Within LDA, As5 Ga3 In3 Sb1 in Cm ([010] axis strained uniaxially by +1.5%) is found to have an energy relative to the unstrained structure of 1.589 meV per atom and a uniaxial stress σ (positive in tension) of 1.283 GPa.

CaLaSn6 in P4/mmm (-2% biaxial strain in the (110) plane) was studied in PBEsol, where its lattice strain perpendicular to the (110) planes equals 1.485 %.

ordered Ga₀.₅Al₁.₅O₃ in R3 was studied in MACE-MPA-0 (machine-learned potential), where its lowest ω_opt(Γ) (< 0 if imaginary) equals 209.3 1/cm.

Within PBE, Sc2HfGeO7 in Cm (at 5 GPa) is found to have a computed energy band gap of 2.29 eV.

Within revPBE, Ge2 La1 Mn2 in I4/mmm (NM calculation) (remark: doubtful: it includes the strain energy of another functional's geometry) is found to have an E − EFM (FM-initialized reference) of 403.8 meV per Mn atom.

cubic perovskite BaPaO₃ was studied in AM05, where its volume per atom equals 17.6 A^3/atom.

Within rigid-ion Morse (force field), ordered Ge₀.₂₅Si₀.₇₅O₂ in C2/m (+1% biaxial strain parallel to (100)) is found to have an energy relative to the unstrained structure of 3.132 meV per atom and an average in-plane stress (σxx + σyy)/2 (tensile > 0) of 5.784 GPa.

Within PBE, YSc6GaN8 in Pmm2 (remark: doubtful: the gap is so narrow that the bands may be inverted) is found to have a harmonic mean of the directional hole effective masses of 0.355 m0.

rock-salt AgCl was studied in PBE+D3(BJ), where its computed minimum vertical band gap equals 3.208 eV. Experiment gives it a smallest direct gap of 5.15 eV (single crystal, direct transition at zone centre).

2H-SiC in P63mc (started as wurtzite) was studied in PBEsol+D3(BJ), where its shear sound speed (polycrystalline) equals 7.577 km/s and its Debye temperature (elastic) equals 1141 K. When SiC (3C, F-43m) is measured, the Debye temperature is 1200 K (300 K). When SiC (phase not stated) is measured, the transverse speed of sound is 7.3 km/s.

Ge1 Mo1 Si3 Ti3 in Pm ([100] axis strained uniaxially by -2%) was studied in PET-MAD-S 1.6 (machine-learned potential), where its energy relative to the unstrained structure equals 1.439 meV per atom and its uniaxial stress σ (positive in tension) equals -1.832 GPa.

Within PBE, Mn8 Nd3 Sn4 in P6₃mc is found to have a lattice parameter a of 9.237 Å and a lattice constant c of 7.812 Å.

Within LDA, N8 Si1 Zr5 in R3̄m (pressure: 10 GPa) (remark: doubtful) is found to have a harmonic mean of the directional hole effective masses of 0.580 m0.

vacancy-ordered double perovskite Rb₂SnBr₆ was studied in HSE06@PBE, where its computed energy band gap equals 2.30 eV.

Within LDA, ordered Ta₀.₅Nb₀.₅P in Pmm2 (remark: doubtful) is found to have a Fermi-surface average of vF of 3.351 10⁵ m/s.

ordered Mg₀.₁₂₅Cd₀.₅Zn₀.₃₇₅O in Pm (uniaxially strained by +2.4% along [001], zero transverse strain) was studied in revTPSS (remark: doubtful: the gap is so narrow that the bands may be inverted), where its harmonic mean of the directional hole effective masses equals 0.187 m0.